We ran rev-vdW-DF2 on Hf2SSe7Ta2 [P3m1, No. 156] and found that its mean density of states in a window of roughly ±0.4 eV centred on EF is 0.365 states/eV per atom.
When Cr_Mo in Fe2MoV5 [I4/mmm, No. 139] (substitution level 1/4) is calculated with HSE06, the mean density of states in a window of roughly ±0.4 eV centred on EF is 0.406 states/eV per atom.
We ran HISS on Cu_Ni (site 2 of 7) in Ge5Ni7PtSi3 [Pm, No. 6] (substitution level 1/14) and found that its mean density of states in a window of roughly ±0.4 eV centred on EF is 0.217 states/eV per atom.
When Au3Cu [Pm-3m, No. 221] is calculated with r2SCAN+SOC, the mean density of states in a window of roughly ±0.4 eV centred on EF is 0.289 states/eV per atom.